{"formula": "Si(110), with one F on each top Si atom", "case": "etch step (*Si)(*SiF)SiF2 + F2(g) → (*Si)SiF3 + *SiF2 (F2 breaking the Si-Si chain bond; once the site has reacted with 1 F2), 1.25 nm² cell", "xc": "r2SCAN+rVV10", "remark": "so low a frequency is only rough", "lower bound on the transition state's imaginary frequency [cm-1]": 159}
{"formula": "non-crystalline SiO2 bearing 4.1 surface OH groups per nm²", "case": "reaction O-H* + O-Al(acac)2* → (O)2Al(acac)* + Hacac (later ligand exchange; following O-H* + Al(acac)3 → O-Al(acac)2* + Hacac; the grafted Al is bonded to one O of the surface), computational cell spanning 1.45 nm^2", "xc": "r2SCAN+rVV10", "remark": "one patch of a glass that a learned potential made; so low a frequency is only rough", "lower bound on the transition state's imaginary frequency [cm-1]": 79}